## the gas-phase dissociative ionization e⁻ + Ru(NH2)3 → Ru(NH2)2⁺ + NH2 + 2 e⁻
B2GP-PLYP-D3(BJ)//ωB97X-D3(BJ) results
remark: not checked against measurements
thermodynamic threshold (T = 0 K): 10.55 eV

## amorphous form of InGaZnO4, O atom (bonded to 2 Ga and 1 Zn; 3.68 Å from the defect) at an O vacancy (charge +2; the missing O was bonded to 1 Ga and 2 Zn; nearest metals Zn at 1.9 Å, Ga at 2.1 Å, Zn at 2.6 Å, Zn at 2.8 Å and Zn at 3.3 Å)
HSE06 on r²SCAN geometries results
remark: such values missed their lab check; a learned potential made the glass
¹⁷O NMR quadrupolar coupling parameter C_Q: 3.52 MHz

## Zr (P63/mmc), Ru migration by the interstitial mechanism
r2SCAN results
remark: not checked against measurements
solution energy at the highest saddle point, relative to bulk Ru: 0.98 eV

## gaseous mmp, name: 1-methoxy-2-methyl-2-propoxyl radical
ωB97M-V//ωB97X-D3(BJ) results
O 2p character of the orbital vacated on vertical ionization: 79 %
C 2p character of the orbital vacated on vertical ionization: 14 %
hole-orbital RMS radius (vertical ionisation): 1.5 angstrom

## amorphous SiO2 with 4.1 OH per nm², N atom (bonded to 2 C and Hf, and to Si of the surface) of intact adsorbed Hf(NEtMe)4, coverage 0.69 per nm²
r²SCAN ΔSCF on r²SCAN+rVV10 geometries results
remark: its lab check passed, but had no case like this; one small patch, and a learned potential made the glass; the surface is metastable, as it has a lower form; at best metastable, as a reacted form is lower
N 1s XPS binding energy referred to the vacuum level of the surface before adsorption and calibrated to a single measured peak: 404.45 eV

## zinc-blende GeSi (F-43m), interstitial F, ordered model, charge -1
PBEsol results
F self-force constant along the softest principal axis: 3.4 eV/Å²
intermediate principal on-site spring constant k_mid of fluorine: 3.4 eV/Å²
largest eigenvalue of the on-site force-constant matrix of F: 4.5 eV/Å²

## reaction Ru(C6H6)(tmm)* → Ru(CH2C(CH)CH2)(C6H6)* + H* on Ru(0001) precovered with 12.6 O per nm², 1.59 nm² cell, tmm: trimethylenemethane
optB88-vdW//rev-vdW-DF2 results
remark: the same calculation in rev-vdW-DF2 missed its lab check on clean surfaces' barriers; the barrier may be too low, as DFT didn't follow the whole path; any barrier to entering the layer is left out
Ea,app (from the gas-phase reactant): 0.07 eV

## Mo–NO bond cleavage in adsorbed Mo(NO), giving Mo* + NO*, on Mo(111)
r²SCAN+rVV10//rev-vdW-DF2 results
remark: this method puts whole depositions too far uphill
ΔE of reaction with adsorbates at infinite separation: -0.15 eV

## unsupported 8-cation-layer ZrO2 (111) slab cleaved from the monoclinic P21/c phase, in-plane cell optimized, areas taken as A0 (as cut), no surface passivation
r²SCAN+rVV10 results
remark: not checked against measurements
lower principal in-plane strain from the bulk's lattice (positive if tensile): -1.50 %
higher principal in-plane strain from the bulk's lattice (positive if tensile): 0.20 %
energy gained by relaxing the in-plane lattice: 6.8 meV per cation

## dissociative attachment process e + WCl3 → Cl + WCl2⁻ in the gas phase
r²SCAN-D4//ωB97X-D3(BJ) results
remark: not checked against measurements; a ground state's spin is unsure
thermodynamic threshold (T = 0 K): 2.87 eV

## Rh (Fm-3m), W on Rh's site at the 1/2⟨110⟩ edge dislocation, slip vector 1/2⟨110⟩ on (111), line sense along ⟨112⟩, one defect per 9.3 Å of dislocation length
PBEsol results
remark: the same calculation in r2SCAN missed its lab check in other metals
defect–dislocation binding energy, positive for attraction: 0.31 eV

## amorphous TaN, melt-quenched
PBEsol results
remark: a learned potential made the glass
typical distance from N to the nearest atom of the same element: 2.66 angstrom
typical distance from N to its nearest Ta neighbor: 2.04 angstrom
typical distance from Ta to the nearest atom of the same element: 2.84 angstrom

## gaseous propionic acid (EtCOOH), C atom (bonded to 3 H and C), isolated-molecule calculation
PBEsol ΔSCF on r²SCAN+rVV10 geometries results
carbon 1s ionisation energy referred to the vacuum level and calibrated against one measured line: 290.95 eV
EB(C 1s) − EB(C 1s of C bonded to 4 H in gas-phase CH4): 0.11 eV

## cubic In2O3, La_{In} defect, indium site of C2 point symmetry, uncharged, [defect] = 1 × 10²⁶ m⁻³
r²SCAN + T-matrix and Boltzmann transport results
remark: this method missed its lab check
mean phonon-defect scattering rate τ⁻¹ at a frequency of 0.5 THz: 0.023 ns⁻¹
mean phonon-defect scattering rate τ⁻¹ at a frequency of 1 THz: 0.42 ns⁻¹
mean phonon-defect scattering rate τ⁻¹ at a frequency of 1.5 THz: 3.7 ns⁻¹
mean phonon-defect scattering rate τ⁻¹ at a frequency of 2 THz: 36 ns⁻¹
mean phonon-defect scattering rate τ⁻¹ at a frequency of 3 THz: 50 ns⁻¹
mean phonon-defect scattering rate τ⁻¹ at a frequency of 4 THz: 35 ns⁻¹

## amorphous mixed oxide of indium, gallium and zinc in the atomic proportions 5:1:3, In atom (bonded to 6 O; 2.80 Å from the defect) at interstitial H (charge -1; as a hydroxyl; nearest metals Zn at 2.7 Å, In at 2.8 Å, In at 2.8 Å, In at 2.8 Å and Zn at 2.9 Å)
r2SCAN results
remark: not checked against measurements; a learned potential made the glass; it may ionize in a larger cell; metals trap two of the electrons, and in HSE06 such forms are almost never as stable as charge +1; includes a lasting rearrangement of the glass; without the cell's charged background, about 0.2 eV higher per unit of positive charge; with the core hole its sign may differ
initial-state chemical shift of the In 1s binding energy from its mean in the defect-free film: -0.10 eV
initial-state contribution to the In 1s binding energy shift, referenced to the same atom with no defect present: 0.13 eV

## bare TiN(100), C atom (bonded to O and Co) of intact adsorbed CoCp(CO)2, coverage 0.86 per nm²
r²SCAN on r²SCAN+rVV10 geometries results
remark: partly dissociated, with a bond stretched by over 18%
ground-state partial charge on C from Bader analysis: 0.79 e
C Bader charge (core-hole state, incl. hole charge): 0.15 e
increase in the adsorbate's Bader electron population with the core hole (an overestimate of the charge transfer): 0.86